[r2SCAN+rVV10] (101) face of alpha-cristobalite SiO2 carrying 4.9 hydroxyls per square nanometre as single silanols, I atom (bonded to B; one of 3 alike) of intact adsorbed BI3, coverage 0.61 × 10¹⁴ cm⁻²: length of the I–B bond = 2.22 Å, height along the surface normal, measured from the adsorbate-free slab's topmost heavy atom = 1.7 Å